Computed values

* BaCaZnP2 in Cmc21: HSE06 + spin-orbit coupling undoped electrical conductivity over relaxation time along the a axis at 600 K 8.7e-05 ×10¹⁸ per Ω m s, undoped electrical conductivity over relaxation time along the a axis at 900 K 0.0078 ×10¹⁸ per Ω m s, intrinsic b-axis conductivity per unit relaxation time (σ_b/τ) at T = 600 K 1.6e-05 ×10¹⁸ per Ω m s, intrinsic b-axis conductivity per unit relaxation time (σ_b/τ) at T = 900 K 0.0014 ×10¹⁸ per Ω m s, intrinsic σ/τ along c at 600 K 5.2e-05 ×10¹⁸ per Ω m s, intrinsic σ/τ along c at 900 K 0.0043 ×10¹⁸ per Ω m s
* Cu2NiO3 in Pmmn, at 600 K: r²SCAN+U median mean free path of heat-carrying phonons 37 nm, κ-weighted median phonon speed 2.9 km s⁻¹, median relaxation time of heat-carrying phonons 13 ps